First-principles data

According to DFT (r2SCAN), Cu3Au-type Pt3Zr (111) (4.6-Å-thick slab) has a mean density of states in a window of roughly ±0.2 eV centred on E_F of 0.907 states/eV per atom.
At the DFT-PBEsol level, Ti2Sn2Au3AgTe8 in C2 shows a computed band gap of 0.00 eV.
According to r2SCAN-L, a (110) film of Ga2NP (thickness ≈ 9 Å, indices referred to the ordered cell, As substituted for the outermost P) has an electron affinity of 3.81 eV.
According to HISS, WSnCdO6 (100) in P4_2nm (4.8-Å-thick slab) has an E_vac − E_VBM of 9.03 eV.